DFT results

* ScRhAu₂ in P4/mmm, No. 123: r²SCAN density of states at the Fermi level 0.18 per eV per atom
* AuSnS₂ in R3̄m, No. 166: r2SCAN+rVV10 density of states at the Fermi level 0.43 per eV per atom
* SrCa₂Pd₂Pt₇ in R3̄m, No. 166: r²SCAN density of states at the Fermi level 0.48 per eV per atom
* ScMg₂Ag₂ in Cmmm, No. 65: r²SCAN density of states at the Fermi level 0.47 per eV per atom
* Zr₂TaNi in P4/mmm, No. 123: r²SCAN density of states at the Fermi level 0.74 per eV per atom
* Ag₁₄AlSi in Amm2, No. 38: r²SCAN density of states at the Fermi level 0.27 per eV per atom
* V3Ni5 in Cmmm: r²SCAN density of states at the Fermi level 0.78 per eV per atom
* La₈CoMn₇O₂₄ in Pm3̄m, No. 221: r2SCAN+U density of states at the Fermi level 0.077 per eV per atom
* VFeAu in I4mm, No. 107: r²SCAN density of states at the Fermi level 0.50 per eV per atom
* Ba2TlIn in Amm2: r²SCAN density of states at the Fermi level 0.26 per eV per atom
* ScFe₂RuC in P4/mmm, No. 123: r²SCAN density of states at the Fermi level 0.34 per eV per atom
* Sr₂RuGa₃ in P6₃/mmc, No. 194: r²SCAN density of states at the Fermi level 0.54 per eV per atom
* DyAl3 in Pm-3m: r²SCAN density of states at the Fermi level 0.27 per eV per atom
* TiTaW₄ in Cmmm, No. 65: r²SCAN density of states at the Fermi level 0.67 per eV per atom
* Ti2Sn in Cmcm: r²SCAN density of states at the Fermi level 0.67 per eV per atom
* ZrPd₈Zn₂ in C2/m, No. 12: r²SCAN density of states at the Fermi level 0.51 per eV per atom
* Sr₇Ge₃N₂ in Cmmm, No. 65: r²SCAN density of states at the Fermi level 0.21 per eV per atom
* TiTa₂Se₄S₂ in P3m1, No. 156: r2SCAN+rVV10 density of states at the Fermi level 0.40 per eV per atom
* NbW₂MoS₈ in Pmm2, No. 25: r2SCAN+rVV10 density of states at the Fermi level 0.21 per eV per atom
* SrCdSi in P6₃/mmc, No. 194: r²SCAN density of states at the Fermi level 0.070 per eV per atom
* Sc2Ir3Ga9 in Cmcm: r²SCAN density of states at the Fermi level 0.27 per eV per atom
* SrCoGa3 in P63/mmc: r²SCAN density of states at the Fermi level 0.23 per eV per atom
* Rh₂RuO₆ in P4₂/mnm, No. 136: r²SCAN density of states at the Fermi level 0.35 per eV per atom
* HfNb2In in Imm2: r²SCAN density of states at the Fermi level 1.03 per eV per atom
* Na₂CrIr₂S₆ in C2/m, No. 12: r²SCAN density of states at the Fermi level 0.46 per eV per atom
* Ba₆SrMg₅ in Immm, No. 71: r²SCAN density of states at the Fermi level 0.95 per eV per atom
* Mg₅Rh₂Pt in Pbam, No. 55: r²SCAN density of states at the Fermi level 0.43 per eV per atom
* CoPtSbO₆ in P3̄1c, No. 163: r2SCAN+U density of states at the Fermi level 0.34 per eV per atom
* La4InSb2 in I-42d: r2SCAN+rVV10 density of states at the Fermi level 0.86 per eV per atom
* MgAu₆Zn₆ in P6/mmm, No. 191: r²SCAN density of states at the Fermi level 0.26 per eV per atom
* NbNiSn in F-43m: r²SCAN density of states at the Fermi level 1.12 per eV per atom
* Ca5La in Amm2: r²SCAN density of states at the Fermi level 0.77 per eV per atom